Computed values

At the r²SCAN+U level, monoclinic Mn3Cu2O8 in C2/m shows a D_calc of 5.33 g/cm3 and a decomposition energy ΔEd (compound minus competing phases) of 10 meV atom⁻¹. As measured, it has a density of 5.23 g/cm³ (monoclinic, single crystal, directly measured density, not X-ray).
At the r²SCAN+U level, NiB2O4 in C2/c shows a D_calc of 4.46 g/cm3 and a decomposition energy ΔEd (compound minus competing phases) of -4 meV atom⁻¹.
According to r²SCAN+rVV10, rhombohedral RhPtTe2 in R3m has a D_calc of 10.21 g/cm3, a decomposition energy ΔEd (compound minus competing phases) of 117 meV atom⁻¹, a cohesive energy of 4.51 eV per atom and a DOS at the Fermi level of 0.54 per eV per atom.
According to PBE, orthorhombic WZrO5 in Cmcm has a D_calc of 4.18 g/cm3, a decomposition energy ΔEd (compound minus competing phases) of -10 meV atom⁻¹ and a cohesive energy of 7.03 eV per atom.
According to r²SCAN, rhombohedral Fe3CuSb2O8 in R-3m has a D_calc of 5.55 g/cm3 and a cohesive energy of 4.64 eV per atom.
According to r²SCAN+rVV10, orthorhombic Pd5CaAs3 in Cmcm (non-spin-polarized) has a heat of formation of -0.58 eV per atom.
At the r²SCAN+U level, CoMnF4 in P2/m shows a largest site-resolved magnetic moment of 4.28 Bohr magnetons, a magnetisation μ0M of 0.63 T and an energy of the lowest non-ferromagnetic order relative to the ferromagnetic state of -11 meV per magnetic atom.
According to PBE0, rhombohedral ReV3Lu4O14 in R-3m has a largest site-resolved magnetic moment of 1.45 Bohr magnetons and a magnetisation μ0M of 0.28 T.